Computed values

Compound, System, Theory, Remark, Stable charge state across the a-In₃GaZn₂O₈ band gap [e]
oxygen vacancy with incorporated hydrogen near the interface between amorphous Al₂O₃ and the amorphous In₃GaZn₂O₈ beneath it, 0.4 Å into the a-Al₂O₃ from interface 1, HISS, one site in one model; shallow levels aren't counted; the passivant doesn't stay bonded at the defect; includes a wider rearrangement of the stack; its depth differs with its charge, 3
Al_In-H complex near the a-HfO₂/a-In₃GaZn₂O₈ interface, 6.9 Å into the a-In₃GaZn₂O₈ from interface 1, HISS, one site in one model; shallow levels aren't counted, 1